Computed values

TiZn (space group Cmmm)
functional: DFT-r2SCAN
formation energy: -0.23 eV per atom